alpha-quartz silica in No. 154, nitrogen-for-oxygen substitution neighboring a boron-for-silicon substitution, charge +1, spin 1/2, about C1 symmetry, nucleus: O with 1 N at 1.33 Å and 1 Si at 1.75 Å, 1.33 Å from the atom with the most spin by DFT-HSE06 => isotropic ¹⁷O hyperfine coupling a -37.1 MHz, axial ¹⁷O hyperfine coupling b (A∥ = a + 2b) -48.8 MHz, quadrupole coupling eQVzz/h of ¹⁷O -12.9 MHz, field-gradient asymmetry η 0.52, net spin on the atom (in its Voronoi cell) 0.263 electrons, net s spin on the atom (in its PAW sphere) 0.006 electrons
HCO(a) → CH(a) + O(a) on NiSi(111)-Ni/Si by harmonic transition-state theory on RPBE//rev-vdW-DF2 => log10 of the forward rate constant in s⁻¹ (200 °C) 5.5, log10 of the forward rate constant in s⁻¹ (300 °C) 6.8, log10 of the forward rate constant in s⁻¹ (400 °C) 7.8, log10 of the backward rate constant in s⁻¹ (300 °C, per site at unit coverages) -1.3
nonpolar orthorhombic Pbcn Hf0.5Zr0.5O2 co-doped with 6.25% Ta on the cation sublattice and 3.12% N on the anion sublattice, fully relaxed, single Hf15Zr15Ta2O62N2 SQS by r²SCAN+rVV10 => effective coordination number of Ta 5.4, mean bond length of Ta 1.994 Å, effective coordination number of Hf 5.8, mean bond length of Hf 2.081 Å, effective coordination number of Zr 5.8, mean bond length of Zr 2.098 Å
SiCO glass without hydrogen (carbon content 9 at.%, represented by Si42C10O64), reaction Si-C + HF → Si-F + H-C of one molecule with one Si-C bond, local environment of one typical 1.89 Å bond: 2 O and 2 C around the attacked Si, 4 Si around the leaving C, whose remaining bonds make 84°, 103° and 112° with that bond by r²SCAN+rVV10 (remark: this method missed its lab check on reaction energies; the glass is a bond-switching model) => reaction energy (from the free gas and the empty glass, negative if favourable) -0.49 eV
Hf0.5Zr0.5O2:Mg (Pca2₁, 3.12% cation-site substitution, 1.56% of O sites vacant for charge balance), in-plane lattice fixed to the polar phase's (111) plane at +1% biaxial strain, most stable orientation of this phase, one Zr16Hf15MgO63 special quasirandom structure by r²SCAN+rVV10 => effective coordination number of O 3.4, mean bond length of O 2.140 Å
gaseous Mn(EtCp)2, name: bis(ethylcyclopentadienyl)manganese by binary-encounter-Bethe (BEB) theory on Hartree-Fock orbitals with an ωB97M-V threshold (remark: not checked against measurements; its ionization threshold is unsure; Hartree-Fock's electronic state may differ from DFT's; a ground state's spin is unsure) => total electron-impact ionization cross section at 8 eV 0.672 Å², total electron-impact ionization cross section at 10 eV 1.80 Å², total electron-impact ionization cross section at 12 eV 3.34 Å², total electron-impact ionization cross section at 15 eV 6.26 Å², total electron-impact ionization cross section at 20 eV 13.3 Å², total electron-impact ionization cross section at 30 eV 24.2 Å²
non-crystalline HfSiO4, one triplet O2 molecule, at the minimum-energy site of one simulation cell, centre 2.92 Å from the closest atom of the guest-free glass, closest contact O···O = 2.89 Å by r²SCAN on r²SCAN+rVV10 geometries (remark: not checked against measurements; a learned potential made the glass; the search can miss sites where the gas takes an electron or reacts) => solution energy (from the free gas, negative if bound) -0.09 eV
amorphous TiO2 with 4.1 OH per nm², tricarbonyl(trimethylenemethane)ruthenium adsorbed on a full inhibitor layer of butanethiol (bound by BuSH + OH* → C4H9S* + H2O; 2.7 per nm²), 1.46 nm² cell by rev-vdW-DF2//r²SCAN+rVV10 (remark: not checked against measurements; one patch of a glass that a learned potential made) => molecular adsorption energy (negative if bound) -0.65 eV
amorphous InGaZnO4 quenched at 3 K/ps, O atom (bonded to 1 Ga and 2 Zn at 1.81 to 1.89 Å), quenched sample no. 4, free of defects by LAK on r²SCAN geometries (remark: such values missed their lab check; a learned potential made the glass) => quadrupole coupling C_Q of ¹⁷O 4.14 MHz
the reaction CCHCH2CCCHCHC* → CHCHCCCH2CHC* + C* on Ir(111) by harmonic transition-state theory on rev-vdW-DF2 (remark: this method missed its lab check on barriers) => log10 of the forward rate constant in s⁻¹ (200 °C) -5.1, log10 of the forward rate constant in s⁻¹ (300 °C) -1.9, log10 of the forward rate constant in s⁻¹ (400 °C) 0.3, log10 of the backward rate constant in s⁻¹ (300 °C, per site at unit coverages) 0.5
zinc oxide, germanium-for-zinc substitution, charge state +2, free-carrier scattering neglected, defect concentration 1 × 10²⁰ cm⁻³, T = 300 K, RTA by HSE06 (partly with r²SCAN force constants) + T-matrix and Boltzmann transport (remark: the same calculation in r2SCAN missed its lab check on dopants that give free carriers; the defect's scattering is probably a little low) => phonon frequency (below which 50% of the heat is carried) 1.8 THz, phonon mean free path (below which 50% of the heat is carried) 190 nm
I⁻ formation from gaseous SnBrI2 by electron-induced ion-pair dissociation, leaving SnBrI⁺ by r²SCAN-D4//ωB97X-D3(BJ) (remark: not checked against measurements) => thermochemical threshold energy at 0 K 7.06 eV
non-crystalline Zn2SiO4, reaction Zn-O + H2O → Zn-OH + H-O of one molecule with one Zn-O bond, for cleavage of one typical Zn–O bond of length 2.07 Å, Zn center bound to 5 O, departing O bound to 1 Si and 3 Zn, angles at O of 96°, 117° and 121° to the bond by r²SCAN on r²SCAN+rVV10 geometries (remark: barely checked against measurements; a learned potential made the glass; other bonds change too; probably about 0.2 eV too low, to judge by coupled cluster on molecules; the search is unsure in glasses with a metal; a higher saddle may lie on the way) => transition-state energy (relative to the free gas and the empty glass) 1.41 eV, activation barrier (from the molecule's lowest state beside the bond) 0.65 eV
reaction Sc(C2H5)Cp2* + H* → ScCp2* + C2H6* on Al/Sc-terminated Al3Sc(111) by RPBE//rev-vdW-DF2 => activation barrier from the separately adsorbed reactants 0.84 eV
tantalum in No. 229, solute Si atoms by RPBE on r²SCAN geometries (remark: the same calculation in r2SCAN missed its lab check) => equilibrium activation energy of diffusion as an interstitial, from its most stable site 3.11 eV
amorphous Al2O3 with 7.2 OH per nm², surface O atom (bonded to H and 2 Al; donating an H bond to O; 3.0 Å below the adsorbate-free surface's top heavy atom) beside reacted F2 (split into 2 × F (on Al)), coverage 0.90 per nm² by HSE06 ΔSCF on r²SCAN+rVV10 geometries (remark: its lab check passed, but had no case like this; one small patch, and a learned potential made the glass; the surface is metastable, as it has a lower form; other products may be lower) => core-level O 1s binding energy (from the vacuum level of the adsorbate-free surface, calibrated to one measured line) 537.08 eV, core-level O 1s binding-energy shift (relative to the substrate's own line) 1.09 eV
beta-silicon nitride, niobium-for-silicon substitution, total magnetic moment 0 μB for q = +1 and 1 μB for q = 0 by DFT-HSE06 (remark: such values missed their lab check) => emission width at 0 K (electron capture at charge +1) 0.54 eV, emission width at 0 K (hole capture at charge 0) 0.54 eV
an N vacancy near the interface of Si3N4 on the polar faces of Al0.25Ga0.75N, 0.8 Å into the Al0.25Ga0.75N from interface 2, the N face, (000-1), of Al0.25Ga0.75N against Si3N4, at a site bonded to 3 Ga + 1 Si by DFT-HSE06 (remark: one site in one model; a metastable level; this method missed its lab check; includes rebonding) => vertical level above valence band of Al0.25Ga0.75N (charge +2 to +1) 2.01 eV, relaxation energy after the vertical transition (charge +2 to +1) 1.52 eV, mass-weighted displacement ΔQ between the charge states (+2/+1) 4.8 amu^½ Å
substrate-free Hf0.5Zr0.5O2 film with a thickness of 8 cation layers, cut parallel to the (110) plane of the polar Pca21 crystal, polarization along c, alternating Hf/Zr cation planes, biaxially strained by -3%, bare surfaces by r²SCAN+rVV10 (remark: not checked against measurements; it may have no barrier to the lower form; only metastable; the k-mesh can miss a band edge) => ionisation energy (mean of both faces) 5.49 eV, electron affinity (mean of both faces) 1.68 eV, computed band gap (counting any surface states) 3.81 eV
bixbyite In2O3 in Ia-3, Cu on In's site, charge +1, spin 3/2, on the In site with 6 O at a mean 2.18 Å, about C1 symmetry, nucleus: O with 1 Cu at 2.01 Å and 3 In at 2.17 to 2.23 Å, 2.01 Å from the atom with the most spin, mean of 2 alike by DD-PBE0 on HSE06 geometries (remark: the ground state is unsure) => isotropic ¹⁷O hyperfine coupling a -16.7 MHz, axial ¹⁷O hyperfine coupling b (A∥ = a + 2b) -10.2 MHz, quadrupole coupling eQVzz/h of ¹⁷O -3.73 MHz, net spin on the atom (in its Voronoi cell) 0.182 electrons
AlN (wurtzite), Lu content 25% of cation sites, zero pressure, single Al36Lu12N48 SQS realization, uniform (no nucleation or domain walls) switching through the layered hexagonal structure by HSE06 on r²SCAN+rVV10 geometries => computed band gap (at the transition state) 3.05 eV
ordered Ge0.25Si0.75 in No. 115, tantalum-for-silicon substitution, ordered alloy, 2g site coordinated by 2 Si and 2 Ge, mean distance 2.38 Å by DFT-r2SCAN => distance from the Ta atom to its nearest neighbour, Si (charge +1) 2.46 Å, displacement of the Ta atom from the lattice site (charge +1) 0.86 Å, distance from the Ta atom to its nearest neighbour, Si (charge 0) 2.51 Å, displacement of the Ta atom from the lattice site (charge 0) 0.03 Å, distance from the Ta atom to its nearest neighbour, Si (charge -1) 2.50 Å, displacement of the Ta atom from the lattice site (charge -1) 0.02 Å
monoclinic HfO2 in P21/c, La on Hf's site next to a vacancy of O, on the O site with 3 Hf neighbours at a mean 2.08 Å, net spin 0 μB at charge -1 and 1 μB at charge -2 by DFT-HSE06 (remark: such values missed their lab check) => relaxation energy (charge -1, from the geometry of charge -2) 0.81 eV, Huang Rhys factor (charge -1, from the geometry of charge -2) 20, effective phonon energy (charge -1, along the -1/-2 configuration coordinate) 32 meV, effective phonon energy (charge -2, along the -1/-2 configuration coordinate) 31 meV
W_Ga with added F near the a-Al2O3/a-InGaZnO4 interface, 2.4 Å deep in a-InGaZnO4, measured from interface 1 by DFT-r2SCAN (remark: one site in one model; includes a wider rearrangement of the stack; not checked against measurements) => passivation reaction energy (negative if exothermic) exchanging atoms with F2 molecules (Fermi level at mid-gap of amorphous InGaZnO4) -3.75 eV, passivation reaction energy (negative if exothermic) from HF, releasing 1/2 H2 (Fermi level at mid-gap of amorphous InGaZnO4) -0.93 eV